DFT results

Formula; Space group; Case; Theory; Result
Sr₆Cu₃N₅; P4₂mc, tetragonal; -; r²SCAN; "Cu 3d PDOS per atom integrated over occupied states 9.5; DOS-weighted average of E − E_VBM over occupied Cu 3d states -2.82 eV; N 2p PDOS per atom integrated over occupied states 4.7; DOS-weighted average of E − E_VBM over occupied N 2p states -2.02 eV"
Mn2SnO4; Pbam; -; r2SCAN+U; "c-axis hole mass mh,c 1.1 m₀; mh* along a 1.5 m₀"
Ca₂CeN₂; R3̄m, rhombohedral; -; r2SCAN+rVV10; "Im ε_inter at ħω = 3 eV 5.4; Im ε_inter at ħω = 5 eV 3.9"
Ba₂RhPtSn₄; Amm2, orthorhombic; Sn-119 Mossbauer data; r²SCAN; mean isomer shift δ with respect to CaSnO₃ or SnO₂ 1.99 mm/s
Na₅NiO₂S; P4/mmm, tetragonal; -; r2SCAN shifted to the HSE06 gap; "direct-transition absorption onset at α = 1 × 10⁴ cm⁻¹ 2.83 eV; calculated optical absorption onset relative to Eg 0.03 eV; direct-transition absorption onset at α = 10 × 10⁴ cm⁻¹ 3.99 eV; optical absorption coefficient for vertical transitions at a wavelength of 589 nm 0.00 per μm; photovoltaic efficiency limit of a 0.5 μm film from direct optical transitions 1.9 %"
NbGaGe; Cmcm, orthorhombic; -; r²SCAN; "unscreened Drude plasma energy 3.04 eV; unscreened plasma energy (minimum over polarisation directions) 2.58 eV; lowest plasmon energy 18.39 eV; solar-weighted absorptance of an optically thick sample 50 %; visible transmittance T_vis at a film thickness of 10 nm 20 %; energy width ΔE of the hyperbolic window 0.00 eV"
Rb₃Ga₂F₉; P6₃/mmc, hexagonal; -; r²SCAN; effective mass of holes in the a–b plane 9.0 m₀
lanthanum orthoniobate; I4₁/amd, tetragonal; -; r²SCAN; "O 2p PDOS per atom integrated over occupied states 4.8; DOS-weighted average of E − E_VBM over occupied O 2p states -1.43 eV"
Sr₃CuTa₂O₉; C2/m, monoclinic; -; r2SCAN+U; largest sphere-integrated spin magnetic moment 0.75 μ_B
Ge₃As₂P; C2/m, monoclinic; -; r2SCAN+rVV10 shifted to the HSE06 gap; "long-wavelength refractive index 3.52; high-frequency dielectric constant ε∞ 12.4; refractive index at 589 nm 4.10; static electronic birefringence 0.057; birefringence (λ = 589 nm) 0.539; direct-transition absorption onset at α = 1 × 10⁴ cm⁻¹ 1.41 eV"
RbMgInP2; C2/m; -; r2SCAN+rVV10; electron band mass 0.22 m₀
SrIrAgGe; P4/nmm, tetragonal; -; r²SCAN; "Im ε_inter at ħω = 0.5 eV 20; Im ε_inter at ħω = 0.75 eV 23; Im ε_inter at ħω = 1 eV 12; Im ε_inter at ħω = 1.25 eV 10; Im ε_inter at ħω = 1.5 eV 16; Im ε_inter at ħω = 2 eV 13"